First-principles data

Formula & Case & Functional & Remark & Passivation reaction energy (negative if exothermic) exchanging atoms with N2 molecules and Ge (Fermi level at mid-gap of Si0.75Ge0.25) [eV] \\
\hline
Ge dangling bond (backed by two Si and one Ge) with N in place of the Ge near the interface of SiO2 on relaxed Si0.75Ge0.25(001) & 0.9 Å deep in Si$_{0.75}$Ge$_{0.25}$, measured from interface 1 & HISS & one site in one model; not checked against measurements & -0.59 \\